{"formula": "one potassium atom on a free-standing graphene sheet with a 21.8° tilt boundary of 5- and 7-membered carbon rings", "xc": "rev-vdW-DF2 on r2SCAN+rVV10 geometries", "remark": "not checked against measurements", "through-plane migration barrier across the sheet from the landing site [eV]": 13.15}
{"formula": "bare C54-TiSi2(001)", "case": "reaction Mo(cht)(CO)3 → C10H7MoO3* + H* (by C-H scission; Mo(cht)(CO)3 = tricarbonyl(cycloheptatriene)molybdenum), 1.57 nm² cell, gas at 10 Pa", "xc": "transition-state theory on rev-vdW-DF2//r2SCAN+rVV10", "remark": "this method missed its lab check on sticking probabilities; a lower path may exist; a lower, reacted state exists; includes a rearrangement of the surface; other bonds change too; the adsorbed molecule has a nearly broken bond; the slab has a lower form", "E_a(from adsorbed state, 250 °C) in the Arrhenius rate law [eV]": 0.93, "log10 of the rate constant from the adsorbed state in s⁻¹ at 250 °C": 1.7}
{"formula": "Si(110) surface with each topmost Si atom bonded to one H atom", "case": "etch step (*Si)(*SiH)SiF2 + HF(g) + NH3(g) → (*SiH)SiF3 + *SiH + NH3(g) (HF breaking the Si-Si back bond, with NH3 as the proton's relay; once the site has reacted with 1 HF), 1.25 nm² supercell", "xc": "transition-state theory on r2SCAN+rVV10", "remark": "this method missed its lab check on barriers", "log10 of the rate constant of crossing the barrier in s⁻¹ (from an intermediate, 25 °C)": 8.3, "log10 of the rate constant of crossing the barrier in s⁻¹ (from an intermediate, 250 °C)": 10.2, "log10 of the rate constant of crossing the barrier in s⁻¹ (from an intermediate, 600 °C)": 11.1}
{"formula": "gaseous SiH2Me2⁺", "case": "doublet, cation of: dimethylsilane", "xc": "ωB97X-D3(BJ)", "lowest methyl ligand spin population (Hirshfeld)": 0.05, "Hirshfeld spin pop. per CH3 ligand (max)": 0.68}
{"formula": "HfSi", "sg": "Pnma", "case": "off-center O on Si's site", "xc": "PBEsol + defect scattering theory", "remark": "not checked against measurements; only the initial slope, as a whole at.% may add far less; spin-orbit coupling would change it", "Tr(Δρ_0)/(3c) (c → 0) [μΩ cm per at.%]": 38.6}
{"formula": "NiAl", "sg": "Pm-3m", "case": "cleavage on the (211) plane", "xc": "r²SCAN", "remark": "this method missed its lab check; leaves out plastic flow and lattice trapping", "lowest mode-I Griffith critical stress intensity K_G among all crack-front directions [MPa m^0.5]": 0.97, "highest mode-I Griffith critical stress intensity K_G among all crack-front directions [MPa m^0.5]": 1.03}
{"formula": "a-In–Ga–Zn–O with cation ratio In:Ga:Zn = 1:3:6", "case": "Ga atom (with a share of the trapped electrons; neighbours O at 1.86, 1.93 and 1.95 Å; nearest metal Ga at 2.50 Å; 1.68 Å from the defect) at an O vacancy (charge 0; the missing O was bonded to 2 Ga and 1 Zn; nearest metals Ga at 1.3 Å, Ga at 1.7 Å, Zn at 2.3 Å, Ga at 3.1 Å and Zn at 3.1 Å)", "xc": "LAK ΔSCF on r2SCAN geometries", "remark": "not checked against measurements; a learned potential made the glass", "gallium 2p core-level binding energy minus its mean value in the film without defects [eV]": -0.33}
{"formula": "β-Si3N4(0001) with 6.0 NH2 and 6.0 NH per nm²", "case": "reaction N-H* + Si(nPr)Cl3 → N-Si(nPr)Cl2* + HCl (first ligand exchange), 1.50 nm² cell", "xc": "ωB97M-V//r2SCAN+rVV10 with a CCSD(T) cluster correction", "remark": "not checked against measurements", "adsorption energy of the reactant before it reacts (negative values mean binding) [eV]": -0.58}
{"formula": "gaseous GaMe", "case": "name: methylgallium", "xc": "ωB97M-V//ωB97X-D3(BJ)", "remark": "not checked against measurements", "adiabatic ionisation potential (AIP) [eV]": 7.82}
{"formula": "gaseous H2CN", "case": "name: methaniminyl radical", "xc": "CCSD(T)//ωB97X-D3(BJ)", "EA (adiabatic) [eV]": 0.49}
{"formula": "gas-phase negative ion formation via e⁻ + SiH(OSiH₃) → Si(OSiH₃) + H⁻", "xc": "B2GP-PLYP-D3(BJ)//ωB97X-D3(BJ)", "remark": "not checked against measurements", "thermodynamic threshold energy at 0 K [eV]": 2.54}
{"formula": "freestanding (001)-oriented rutile TiO₂ (P42/mnm) film 10 cation layers thick", "case": "2×2 supercell, 4 × (NH substituted for O) per 84 Å² cell on each surface", "xc": "r2SCAN+rVV10", "remark": "not checked against measurements", "cation layer 1 effective coordination number (layers numbered from the surface, mean of top and bottom)": 3.8, "cation layer 2 effective coordination number (layers numbered from the surface, mean of top and bottom)": 4.5, "cation layer 3 effective coordination number (layers numbered from the surface, mean of top and bottom)": 5.75, "cation layer 4 effective coordination number (layers numbered from the surface, mean of top and bottom)": 5.45, "cation layer 5 effective coordination number (layers numbered from the surface, mean of top and bottom)": 5.8}
{"formula": "gas-phase fragmentation CH₂(SiCl₃)₂⁺ → SiCl₃CH₂SiCl₂⁺ + Cl with rearrangement of the fragment ion", "case": "parent molecule: bis(trichlorosilyl)methane", "xc": "ωB97M-V//ωB97X-D3(BJ)", "remark": "not checked against measurements", "0 K dissociation energy [eV]": 0.83}
{"formula": "gaseous SnEt3", "case": "name: triethyltin", "xc": "ωB97M-V without VV10//ωB97X-D3(BJ)", "remark": "not checked against measurements", "mean static electronic polarizability ⟨α⟩ [Å3]": 18.4}
{"formula": "gas-phase reaction Ir(CO)3 → Ir(CO)2 + CO", "xc": "a collision-limit estimate on r2SCAN-D4//PBE0-D3(BJ)", "remark": "not checked against measurements; spin-orbit coupling is treated only roughly", "log10(k∞,max/s⁻¹) at 200 °C": -2.5, "log10(k∞,max/s⁻¹) at 300 °C": 0.8, "log10(k∞,max/s⁻¹) at 400 °C": 3.1}
{"formula": "electron-attachment-induced OH loss from gas-phase IrCl₂(OH) giving IrCl₂⁻", "xc": "r2SCAN-D4//ωB97X-D3(BJ)", "remark": "not checked against measurements; a ground state's spin is unsure", "thermodynamic threshold energy at 0 K [eV]": -0.20}
{"formula": "a-In–Ga–Zn–O with cation ratio In:Ga:Zn = 2:1:3", "case": "Zn atom (bonded to 4 O; 2.83 Å from the defect) at interstitial H (charge -1; as H on metal; nearest metals Zn at 1.6 Å, Zn at 1.9 Å, Zn at 2.8 Å, Zn at 3.0 Å and In at 3.1 Å)", "xc": "r²SCAN", "remark": "such values missed their lab check; a learned potential made the glass; the structure isn't a minimum in HSE06; usually not the lowest form at this charge", "nuclear quadrupole coupling constant C_Q of ⁶⁷Zn [MHz]": 25.4, "η (EFG)": 0.47}
{"formula": "amorphous indium zinc oxide with an atomic In:Zn ratio of 1:1", "case": "O vacancy (charge +1; the missing O was bonded to 3 In and 1 Zn; nearest metals Zn at 1.8 Å, In at 2.1 Å, In at 2.1 Å, In at 2.9 Å and In at 3.1 Å)", "xc": "r²SCAN", "remark": "not checked against measurements; a learned potential made the glass; it may ionize in a larger cell; this form is never the stable one in HSE06", "square root of the second central moment of the full EPR spectrum due to In, Ga and H hyperfine interactions [mT]": 152.9, "square root of the second central moment of the full EPR spectrum due to In, Ga and H hyperfine interactions without the nucleus contributing most [mT]": 13.5, "spin participation ratio (as a fraction of a cell of about 160 atoms)": 0.084}
{"formula": "Ni5Al3", "sg": "Cmmm", "case": "stoichiometric crystal, with the a axis shorter than b", "xc": "RPBE + transition-state theory with r2SCAN vibrations", "remark": "the same calculation in r2SCAN missed its lab check on diffusion in compounds; a lower path may exist", "diffusion activation energy Q of Ni in the c direction at 300 °C (net atomic transport, not tracer) [eV]": 2.64, "log₁₀(D_c / cm² s⁻¹) for net Ni transport at 100 °C (non-tracer)": -36.6, "log₁₀(D_c / cm² s⁻¹) for net Ni transport at 300 °C (non-tracer)": -24.3, "log₁₀(D_c / cm² s⁻¹) for net Ni transport at 400 °C (non-tracer)": -20.8}
{"formula": "TiN (titanium nitride)", "sg": "Fm-3m, #225", "case": "constant hydrostatic P = 8 GPa, tension ∥ [111], other σ_ij relaxed, σ and ε referenced to the state under P alone", "xc": "r²SCAN", "remark": "past the first instability in r2SCAN", "strain enthalpy at 35% tensile strain [meV per atom]": 1285.7, "strain enthalpy at 37.5% tensile strain [meV per atom]": 1441.5, "strain enthalpy at 40% tensile strain [meV per atom]": 1600.1, "strain enthalpy at 42.5% tensile strain [meV per atom]": 1759.9, "strain enthalpy at 45% tensile strain [meV per atom]": 1918.8, "strain enthalpy at 47.5% tensile strain [meV per atom]": 2073.2}
{"formula": "abstraction of one CH₃CH(CH₂)CH₃ ligand from Al(CH₃CH(CH₂)CH₃)3Cl* by Rh(CO)₂* to yield Al(CH₃CH(CH₂)CH₃)2Cl* and Rh(CH₃CH(CH₂)CH₃)(CO)₂* on Al/Rh-terminated RhAl(110)", "xc": "harmonic transition-state theory on r2SCAN+rVV10//rev-vdW-DF2", "remark": "the same calculation in rev-vdW-DF2 missed its lab check on barriers; an adsorbate has partly split", "log10 of the reverse reaction rate per site in s⁻¹ at unit coverages and 300 °C": -0.5}
{"formula": "a-In–Ga–Zn–O with cation ratio In:Ga:Zn = 2:2:1", "case": "O atom (bonded to 3 In and 1 Zn; 2.64 Å from the defect) at interstitial H (charge -1; as H on metal; nearest metals In at 1.8 Å, In at 2.0 Å, Ga at 2.8 Å, In at 3.1 Å and Zn at 3.2 Å)", "xc": "HSE06 on r2SCAN geometries", "remark": "such values missed their lab check; a learned potential made the glass; usually not the lowest form at this charge", "¹⁷O quadrupolar coupling constant C_Q [MHz]": 2.57}
{"formula": "product complex of the gas-phase ligand exchange Ru(Me-amd)2(CO)2 + Al(CH3)3 → Ru(Me-amd)(CH3)(CO)2 + Al(Me-amd)(CH3)2", "case": "singlet; Me-amd: N,N'-dimethylacetamidinate", "xc": "PW6B95-D3(BJ)//ωB97X-D3(BJ)", "remark": "not checked against measurements", "relative enthalpy ΔH at 298 K (isolated reactants taken as zero) [kJ mol⁻¹]": -178.5}
{"formula": "freestanding HfO₂ membrane with (010) faces and 6 cation layers, derived from the monoclinic P21/c polymorph", "case": "substitutional NH on O sites, 2 per side per 26 Å² cell", "xc": "r2SCAN+rVV10", "remark": "the same calculation in HSE06 missed its lab check; sensitive to the arrangement of H; the k-mesh can miss a band edge", "average bulk-referenced IP of the two surfaces [eV]": 5.79}